DFT results

Crystal  System  Functional  Au–O coordination distance for the bound carboxyl group [angstrom]  Length of the Au–O(H) bond [angstrom]
[Au(C₂O₄)(OH)]2− in water  linear, singlet, ligand bound by 1 carboxyl O; ligand, in any protonation state: oxalate  B3LYP-D4/C-PCM with no outer waters  2.057  2.012